1. triclinic B2Br8S4 in P-1: r²SCAN+D4 average volume per atom 28.1 Å^3/atom
2. tetragonal Br3FeRb in I4/mcm: hybrid DFT (HSE06) theoretical Eg 3.12 eV
3. monoclinic Co5I12Na2 in P2/m: r²SCAN+U (remark: the magnetic order is undecided) largest site-resolved magnetic moment 2.65 μB, μ0M 0.00 T, energy change from FM to the most stable non-FM ordering -1 meV per magnetic atom
4. monoclinic Ca2MnO6Po in P2_1/m: r²SCAN+U average volume per atom 12.6 Å^3/atom
5. tetragonal Al8Fe4Mn in I4/mmm: DFT (r2SCAN) crystallographic density Dx 4.54 g/cm³, cohesive energy (E_coh) 4.11 eV atom⁻¹, density of states at the Fermi energy 0.411 per eV per atom
6. orthorhombic AuCsS in Pnma: HSEsol average volume per atom 38.2 Å^3/atom
7. hexagonal CMo3S3 in P6_3/m: DFT (PBE) net magnetization 0.00 μ_B/atom
8. Th2NiP2 in P63/mmc: DFT (r2SCAN) crystallographic density Dx 9.30 g/cm³, cohesive energy (E_coh) 6.15 eV atom⁻¹, density of states at the Fermi energy 0.26 per eV per atom